Calculated properties

crystal	symmetry	case	theory	remark	result
Na3AgIn2	Fd-3m	r2SCAN structure	r²SCAN + Boltzmann transport with a constant relaxation time	this method missed its lab check on Hall coefficients for a constant mean free path; may not be converged	normal Hall coefficient at 295 K (low field, negative for n-type conduction) 16.8 ×10⁻¹⁰ m³/C
SrCu₂Si₂	I4/mmm, #139	structure optimized with r2SCAN	r²SCAN+SOC + Boltzmann transport with a constant relaxation time	the same calculation in r2SCAN missed its lab check on Hall coefficients for a constant mean free path	low-field ordinary Hall constant at 295 K for a field applied along the a direction (positive if hole-like) 0.735 ×10⁻¹⁰ m³/C; ordinary Hall coefficient R_0 in the low-field limit (T = 295 K, H ∥ c, negative for electrons) -0.061 ×10⁻¹⁰ m³/C; directional mean of the ordinary Hall coefficient for ω_cτ ≪ 1 at 295 K (R_H < 0 for electrons) 0.470 ×10⁻¹⁰ m³/C
Mg₂Au	Pnma, #62	geometry optimized at the r²SCAN level, axis convention b < a < c	HSE06 + Boltzmann transport with a constant mean free path	the same calculation in r2SCAN missed its lab check; a component's sign depends on the scattering that is assumed	low-field ordinary Hall constant at 295 K for a field applied along the a direction (positive if hole-like) 0.179 ×10⁻¹⁰ m³/C; weak-field ordinary Hall coefficient at 295 K with the magnetic field along the b axis -0.039 ×10⁻¹⁰ m³/C; ordinary Hall coefficient R_0 in the low-field limit (T = 295 K, H ∥ c, negative for electrons) 1.02 ×10⁻¹⁰ m³/C; directional mean of the ordinary Hall coefficient for ω_cτ ≪ 1 at 295 K (R_H < 0 for electrons) 0.388 ×10⁻¹⁰ m³/C
Rb₂Hg₇	P3̄m1, #164	structure optimized with r2SCAN	r²SCAN+SOC + Boltzmann transport with a constant relaxation time	the same calculation in r2SCAN missed its lab check on Hall coefficients for a constant mean free path	low-field ordinary Hall constant at 295 K for a field applied along the a direction (positive if hole-like) -2.82 ×10⁻¹⁰ m³/C; ordinary Hall coefficient R_0 in the low-field limit (T = 295 K, H ∥ c, negative for electrons) 5.94 ×10⁻¹⁰ m³/C; directional mean of the ordinary Hall coefficient for ω_cτ ≪ 1 at 295 K (R_H < 0 for electrons) 0.103 ×10⁻¹⁰ m³/C
Li₄Sr₃Sb₄	Immm, #71	r2SCAN-relaxed structure, a < b < c	LAK + Boltzmann transport with a constant relaxation time	the same calculation in r2SCAN missed its lab check on Hall coefficients for a constant mean free path; without dispersion, so weakly bound layers or chains may lie too far apart; its Fermi surface is small, so slight doping could change this greatly; a component's sign depends on the scattering that is assumed; so anisotropic that a polycrystal's value can lie far from the mean	low-field ordinary Hall constant at 295 K for a field applied along the a direction (positive if hole-like) 145 ×10⁻¹⁰ m³/C; weak-field ordinary Hall coefficient at 295 K with the magnetic field along the b axis 320 ×10⁻¹⁰ m³/C; ordinary Hall coefficient R_0 in the low-field limit (T = 295 K, H ∥ c, negative for electrons) 90.6 ×10⁻¹⁰ m³/C; directional mean of the ordinary Hall coefficient for ω_cτ ≪ 1 at 295 K (R_H < 0 for electrons) 185 ×10⁻¹⁰ m³/C
TaN	P6̄2m, #189	structure optimized with r2SCAN	r²SCAN + Boltzmann transport with a constant mean free path	this method missed its lab check; the mean Hall coefficient's sign depends on the scattering that is assumed; the bands' parts of the mean Hall coefficient nearly cancel, so unequal scattering could change even its sign	low-field ordinary Hall constant at 295 K for a field applied along the a direction (positive if hole-like) -0.528 ×10⁻¹⁰ m³/C; ordinary Hall coefficient R_0 in the low-field limit (T = 295 K, H ∥ c, negative for electrons) -3.18 ×10⁻¹⁰ m³/C; directional mean of the ordinary Hall coefficient for ω_cτ ≪ 1 at 295 K (R_H < 0 for electrons) -1.41 ×10⁻¹⁰ m³/C
AgMo₆Te₆	C2/m, #12	r2SCAN-relaxed structure, b < c < a	r²SCAN+SOC + Boltzmann transport with a constant relaxation time	the same calculation in r2SCAN missed its lab check on Hall coefficients for a constant mean free path; without dispersion, so weakly bound layers or chains may lie too far apart; the mean Hall coefficient's sign depends on the scattering that is assumed; so anisotropic that a polycrystal's value can lie far from the mean	directional mean of the ordinary Hall coefficient for ω_cτ ≪ 1 at 295 K (R_H < 0 for electrons) -3.75 ×10⁻¹⁰ m³/C
Nb₇As₄	C2/m, #12	r2SCAN-relaxed structure, b < c < a	LAK + Boltzmann transport with a constant mean free path	the same calculation in r2SCAN missed its lab check; a component's sign depends on the scattering that is assumed	directional mean of the ordinary Hall coefficient for ω_cτ ≪ 1 at 295 K (R_H < 0 for electrons) -0.857 ×10⁻¹⁰ m³/C
LiHg₃	P6₃/mmc, #194	structure optimized with r2SCAN	r²SCAN+SOC + Boltzmann transport with a constant relaxation time	the same calculation in r2SCAN missed its lab check on Hall coefficients for a constant mean free path	low-field ordinary Hall constant at 295 K for a field applied along the a direction (positive if hole-like) -1.22 ×10⁻¹⁰ m³/C; ordinary Hall coefficient R_0 in the low-field limit (T = 295 K, H ∥ c, negative for electrons) -1.80 ×10⁻¹⁰ m³/C; directional mean of the ordinary Hall coefficient for ω_cτ ≪ 1 at 295 K (R_H < 0 for electrons) -1.41 ×10⁻¹⁰ m³/C
SrAu₃In₃	Pmmn, #59	r2SCAN-relaxed structure, a < b < c	r²SCAN + Boltzmann transport with a constant relaxation time	this method missed its lab check on Hall coefficients for a constant mean free path; a component's sign depends on the scattering that is assumed	low-field ordinary Hall constant at 295 K for a field applied along the a direction (positive if hole-like) 4.31 ×10⁻¹⁰ m³/C; weak-field ordinary Hall coefficient at 295 K with the magnetic field along the b axis 1.24 ×10⁻¹⁰ m³/C; ordinary Hall coefficient R_0 in the low-field limit (T = 295 K, H ∥ c, negative for electrons) -0.183 ×10⁻¹⁰ m³/C; directional mean of the ordinary Hall coefficient for ω_cτ ≪ 1 at 295 K (R_H < 0 for electrons) 1.79 ×10⁻¹⁰ m³/C
ZrRhGe	Pnma, #62	geometry optimized at the r²SCAN level, axis convention b < a < c	PBEsol + Boltzmann transport with a constant relaxation time	the same calculation in r2SCAN missed its lab check on Hall coefficients for a constant mean free path	low-field ordinary Hall constant at 295 K for a field applied along the a direction (positive if hole-like) -0.343 ×10⁻¹⁰ m³/C; weak-field ordinary Hall coefficient at 295 K with the magnetic field along the b axis 2.19 ×10⁻¹⁰ m³/C; ordinary Hall coefficient R_0 in the low-field limit (T = 295 K, H ∥ c, negative for electrons) 1.65 ×10⁻¹⁰ m³/C; directional mean of the ordinary Hall coefficient for ω_cτ ≪ 1 at 295 K (R_H < 0 for electrons) 1.16 ×10⁻¹⁰ m³/C
YPtAs	P63/mmc	r2SCAN structure	LAK + Boltzmann transport with a constant mean free path	the same calculation in r2SCAN missed its lab check; so anisotropic that a polycrystal's value can lie far from the mean	low-field ordinary Hall constant at 295 K for a field applied along the a direction (positive if hole-like) -10.3 ×10⁻¹⁰ m³/C; ordinary Hall coefficient R_0 in the low-field limit (T = 295 K, H ∥ c, negative for electrons) 23.3 ×10⁻¹⁰ m³/C; directional mean of the ordinary Hall coefficient for ω_cτ ≪ 1 at 295 K (R_H < 0 for electrons) 0.879 ×10⁻¹⁰ m³/C
Zr₂PdSb₃	P4̄m2, #115	structure optimized with r2SCAN	r²SCAN+SOC + Boltzmann transport with a constant relaxation time	the same calculation in r2SCAN missed its lab check on Hall coefficients for a constant mean free path; a component's sign depends on the scattering that is assumed; so anisotropic that a polycrystal's value can lie far from the mean	low-field ordinary Hall constant at 295 K for a field applied along the a direction (positive if hole-like) 6.55 ×10⁻¹⁰ m³/C; ordinary Hall coefficient R_0 in the low-field limit (T = 295 K, H ∥ c, negative for electrons) -0.602 ×10⁻¹⁰ m³/C; directional mean of the ordinary Hall coefficient for ω_cτ ≪ 1 at 295 K (R_H < 0 for electrons) 4.17 ×10⁻¹⁰ m³/C
D022 TaNi₃	-	-	r²SCAN + Boltzmann transport with electron-phonon scattering	this method missed its lab check on Hall coefficients for a constant mean free path	low-field ordinary Hall constant at 295 K for a field applied along the a direction (positive if hole-like) 1.97 ×10⁻¹⁰ m³/C; ordinary Hall coefficient R_0 in the low-field limit (T = 295 K, H ∥ c, negative for electrons) 1.36 ×10⁻¹⁰ m³/C; directional mean of the ordinary Hall coefficient for ω_cτ ≪ 1 at 295 K (R_H < 0 for electrons) 1.77 ×10⁻¹⁰ m³/C; μ_Hall (295 K, e-ph scattering only, from direction-averaged quantities) 19 cm²/Vs
Lu5Ir3	P63/mcm	r2SCAN structure	r²SCAN+SOC + Boltzmann transport with a constant relaxation time	the same calculation in r2SCAN missed its lab check on Hall coefficients for a constant mean free path; the mean Hall coefficient's sign depends on the scattering that is assumed; may not be converged	low-field ordinary Hall constant at 295 K for a field applied along the a direction (positive if hole-like) -0.008 ×10⁻¹⁰ m³/C; ordinary Hall coefficient R_0 in the low-field limit (T = 295 K, H ∥ c, negative for electrons) 1.91 ×10⁻¹⁰ m³/C; directional mean of the ordinary Hall coefficient for ω_cτ ≪ 1 at 295 K (R_H < 0 for electrons) 0.630 ×10⁻¹⁰ m³/C
LaZn₄	Cmcm, #63	crystal structure from r2SCAN, cell edges c, a, b in order of increasing length	HSE06 + Boltzmann transport with a constant mean free path	the same calculation in r2SCAN missed its lab check	low-field ordinary Hall constant at 295 K for a field applied along the a direction (positive if hole-like) 1.62 ×10⁻¹⁰ m³/C; weak-field ordinary Hall coefficient at 295 K with the magnetic field along the b axis -1.02 ×10⁻¹⁰ m³/C; ordinary Hall coefficient R_0 in the low-field limit (T = 295 K, H ∥ c, negative for electrons) -0.706 ×10⁻¹⁰ m³/C; directional mean of the ordinary Hall coefficient for ω_cτ ≪ 1 at 295 K (R_H < 0 for electrons) -0.032 ×10⁻¹⁰ m³/C
ZrAs₂	Pnma, #62	geometry optimized at the r²SCAN level, axis convention b < a < c	PBEsol + Boltzmann transport with a constant mean free path	the same calculation in r2SCAN missed its lab check; the mean Hall coefficient's sign depends on the scattering that is assumed; so anisotropic that a polycrystal's value can lie far from the mean	low-field ordinary Hall constant at 295 K for a field applied along the a direction (positive if hole-like) 37.1 ×10⁻¹⁰ m³/C; weak-field ordinary Hall coefficient at 295 K with the magnetic field along the b axis -71.5 ×10⁻¹⁰ m³/C; ordinary Hall coefficient R_0 in the low-field limit (T = 295 K, H ∥ c, negative for electrons) -10.6 ×10⁻¹⁰ m³/C; directional mean of the ordinary Hall coefficient for ω_cτ ≪ 1 at 295 K (R_H < 0 for electrons) -15.0 ×10⁻¹⁰ m³/C
Ca₂Cu₆P₅	I4/mmm, #139	structure optimized with r2SCAN	PBEsol + Boltzmann transport with a constant mean free path	the same calculation in r2SCAN missed its lab check	low-field ordinary Hall constant at 295 K for a field applied along the a direction (positive if hole-like) 8.93 ×10⁻¹⁰ m³/C; ordinary Hall coefficient R_0 in the low-field limit (T = 295 K, H ∥ c, negative for electrons) -1.46 ×10⁻¹⁰ m³/C; directional mean of the ordinary Hall coefficient for ω_cτ ≪ 1 at 295 K (R_H < 0 for electrons) 5.47 ×10⁻¹⁰ m³/C
Cu₉S₅	R3̄m, #166	structure optimized with r2SCAN	HSE06 + Boltzmann transport with a constant mean free path	the same calculation in r2SCAN missed its lab check; so anisotropic that a polycrystal's value can lie far from the mean	low-field ordinary Hall constant at 295 K for a field applied along the a direction (positive if hole-like) 11.3 ×10⁻¹⁰ m³/C; ordinary Hall coefficient R_0 in the low-field limit (T = 295 K, H ∥ c, negative for electrons) 14.2 ×10⁻¹⁰ m³/C; directional mean of the ordinary Hall coefficient for ω_cτ ≪ 1 at 295 K (R_H < 0 for electrons) 12.2 ×10⁻¹⁰ m³/C
blue gold (AuIn₂)	-	-	PBEsol + Boltzmann transport with electron-phonon scattering	the same calculation in r2SCAN missed its lab check on Hall coefficients for a constant mean free path	normal Hall coefficient at 295 K (low field, negative for n-type conduction) 1.68 ×10⁻¹⁰ m³/C; phonon-limited μ_H(295 K) 22 cm²/Vs
Zr₃Ga₅	Cmcm, #63	geometry optimized at the r²SCAN level, axis convention b < a < c	r²SCAN+SOC + Boltzmann transport with a constant mean free path	the same calculation in r2SCAN missed its lab check	low-field ordinary Hall constant at 295 K for a field applied along the a direction (positive if hole-like) 9.29 ×10⁻¹⁰ m³/C; weak-field ordinary Hall coefficient at 295 K with the magnetic field along the b axis 5.41 ×10⁻¹⁰ m³/C; ordinary Hall coefficient R_0 in the low-field limit (T = 295 K, H ∥ c, negative for electrons) 4.17 ×10⁻¹⁰ m³/C; directional mean of the ordinary Hall coefficient for ω_cτ ≪ 1 at 295 K (R_H < 0 for electrons) 6.29 ×10⁻¹⁰ m³/C
La₃RuI₃	P2₁/m, #11	geometry optimized at the r²SCAN level, axis convention b < a < c	r²SCAN + Boltzmann transport with a constant relaxation time	this method missed its lab check on Hall coefficients for a constant mean free path; without dispersion, so weakly bound layers or chains may lie too far apart; its Fermi surface is small, so slight doping could change this greatly; it has a gap, or nearly one, in some functional, so may be no metal; so anisotropic that a polycrystal's value can lie far from the mean	directional mean of the ordinary Hall coefficient for ω_cτ ≪ 1 at 295 K (R_H < 0 for electrons) 324 ×10⁻¹⁰ m³/C
shandite-type Ni₃In₂S₂	-	structure optimized with r2SCAN	HSE06 + Boltzmann transport with a constant relaxation time	the same calculation in r2SCAN missed its lab check on Hall coefficients for a constant mean free path; so anisotropic that a polycrystal's value can lie far from the mean	low-field ordinary Hall constant at 295 K for a field applied along the a direction (positive if hole-like) 0.583 ×10⁻¹⁰ m³/C; ordinary Hall coefficient R_0 in the low-field limit (T = 295 K, H ∥ c, negative for electrons) 5.10 ×10⁻¹⁰ m³/C; directional mean of the ordinary Hall coefficient for ω_cτ ≪ 1 at 295 K (R_H < 0 for electrons) 2.09 ×10⁻¹⁰ m³/C
1T-RhTe₂	-	structure optimized with r2SCAN	LAK + Boltzmann transport with a constant mean free path	the same calculation in r2SCAN missed its lab check; without dispersion, so weakly bound layers or chains may lie too far apart	low-field ordinary Hall constant at 295 K for a field applied along the a direction (positive if hole-like) 1.23 ×10⁻¹⁰ m³/C; ordinary Hall coefficient R_0 in the low-field limit (T = 295 K, H ∥ c, negative for electrons) 3.99 ×10⁻¹⁰ m³/C; directional mean of the ordinary Hall coefficient for ω_cτ ≪ 1 at 295 K (R_H < 0 for electrons) 2.15 ×10⁻¹⁰ m³/C